Formula	Case	Method	Remark	seg. energy w.r.t. film centre (negative = favourable) [eV per N]
vacuum-separated HfO₂ (001) slab containing 6 cation planes and constructed from the non-centrosymmetric orthorhombic structure (space group Pca2_1)	polar axis c, 1×2 cell, with 2 × (OH⁻ added on the positive face and H⁺ added on the negative face), doped with 2 N for O and 1 O vacancy per 52 Å² cell, dopants in the outermost cation layer at the polarization's positive face	r2SCAN on r2SCAN+rVV10 geometries	the same calculation in r2SCAN+rVV10 missed its lab check; includes a lasting rearrangement of the host; the doped film is only metastable with the dopants in the middle; includes a rearrangement of a face with the dopants in the middle	-0.794